## CaOs2P2 (I4/mmm)
r2SCAN meta-GGA results
interband ε2 (3 eV): 12
interband ε2 (5 eV): 6.9

## CuGa2Te4 (P-42m)
r2SCAN+rVV10 results
interband ε2 (0.5 eV): 12
interband ε2 (0.75 eV): 4.9
interband ε2 (1 eV): 2.2
interband ε2 (1.25 eV): 2.0
interband ε2 (1.5 eV): 2.0
interband ε2 (2 eV): 1.8

## PrNi9Si2 (No. 141)
r2SCAN meta-GGA results
interband ε2 (3 eV): 10
interband ε2 (5 eV): 6.3

## MnCoAl5 (No. 123)
r2SCAN meta-GGA results
interband ε2 (3 eV): 17
interband ε2 (5 eV): 12

## Ir4ZnB3 (No. 47)
r2SCAN meta-GGA results
interband ε2 (3 eV): 15
interband ε2 (5 eV): 12

## LaIr2Si (No. 141)
r2SCAN meta-GGA results
interband ε2 (0.5 eV): 32
interband ε2 (0.75 eV): 32
interband ε2 (1 eV): 27
interband ε2 (1.25 eV): 31
interband ε2 (1.5 eV): 28
interband ε2 (2 eV): 23

## La2AgSe (No. 63)
r2SCAN+rVV10 results
interband ε2 (3 eV): 4.9
interband ε2 (5 eV): 6.7

## NbNi2Ir (No. 63)
r2SCAN meta-GGA results
interband ε2 (3 eV): 28
interband ε2 (5 eV): 11

## Y6AuZn2 (No. 71)
r2SCAN meta-GGA results
interband ε2 (0.5 eV): 68
interband ε2 (0.75 eV): 44
interband ε2 (1 eV): 32
interband ε2 (1.25 eV): 31
interband ε2 (1.5 eV): 26
interband ε2 (2 eV): 16

## BaAg3Zn2 (No. 63)
r2SCAN meta-GGA results
interband ε2 (3 eV): 5.7
interband ε2 (5 eV): 4.4

## ScPd2Au (Pmmn)
r2SCAN meta-GGA results
interband ε2 (3 eV): 16
interband ε2 (5 eV): 8.3

## Tm5NiPb3 (P63/mcm)
r2SCAN meta-GGA results
interband ε2 (3 eV): 13
interband ε2 (5 eV): 8.7

## Cu2AuZn2 (No. 127)
r2SCAN meta-GGA results
interband ε2 (3 eV): 12
interband ε2 (5 eV): 5.1

## Zr4AlN2 (Cmcm)
r2SCAN meta-GGA results
interband ε2 (0.5 eV): 43
interband ε2 (0.75 eV): 35
interband ε2 (1 eV): 28
interband ε2 (1.25 eV): 24
interband ε2 (1.5 eV): 24
interband ε2 (2 eV): 17

## Sc6Rh5Zn (No. 71)
r2SCAN meta-GGA results
interband ε2 (0.5 eV): 132
interband ε2 (0.75 eV): 64
interband ε2 (1 eV): 33
interband ε2 (1.25 eV): 21
interband ε2 (1.5 eV): 15
interband ε2 (2 eV): 8.5

## Ta4GeSi (No. 124)
r2SCAN meta-GGA results
interband ε2 (3 eV): 18
interband ε2 (5 eV): 11